DFT results

compound  space group  method  remark  calculated band gap [eV]
Cs3HTe  Pm-3m  HSE  -  3.18
Ho2UN4  Pbam  HSE  4f levels left out  2.32